Compound	System	Functional	Remark	Transition-state energy for polarization switching, relative to the initial polar state [meV per formula unit]	Reaction energy of polarization switching, E_final − E_initial, without dopant rearrangement [meV per formula unit]	Half the switched polarization along c [μC cm⁻²]
polar orthorhombic (Pca21) HfO2 with Si on 6.25% of the cation sites	ε = +2% (biaxial), (111) film, Hf30Si2O64 SQS supercell, uniform P reversal along the tetragonal-mediated path	DFT (LDA)	not checked against measurements; the polar phase is strongly distorted; the tetragonal structure is distorted	19.3	10.4	39.0